Simulation summary

InGa2Al2As5 in I-4m2, no. 119 by mBJ → calculated Eg 1.52 eV
Ba2TiPtO6 in Fm-3m, no. 225 by HSE06 → calculated Eg 2.46 eV
Co2Al2Si in P-3m1, no. 164, -2% uniaxial deformation along [0001] by HISS → calculated Eg 0.00 eV
SrPb2Bi in P4/mmm, +1.6% biaxial strain in the (110) plane by OFR2 → calculated Eg 0.00 eV